Computed values

- N_O in low-density a-InGaZnO₄ (5.24 g/cm³), at the oxygen site bound to gallium at 1.81 and 1.85 Å and to zinc at 2.01 Å before defect formation: DD-PBE0 (remark: a learned potential made the glass; not checked against measurements, and a related check on crystals missed; a single hole may be bound too weakly; one site in one model; may include the glass's own relaxation; includes a lasting rearrangement of the glass) acceptor level (1-/0) below E_c 1.08 eV, acceptor level (1-/0) above E_v 2.66 eV